{"compound": "pristine am-Al2O3 surface", "system": "surface Al atom (bonded to 4 O; 2.4 Å below the adsorbate-free surface's top heavy atom) beside reacted ZnEt2 (split into C2H5Zn (on O) and C2H5 (on Al)), surface concentration Γ = 0.90 nm⁻²", "method": "PBEsol ΔSCF on r²SCAN+rVV10 geometries", "remark": "its lab check passed, but had no case like this; one small patch, and a learned potential made the glass; other products may be lower", "ΔBE(Al 2p3/2) vs. the substrate peak [eV]": 0.34}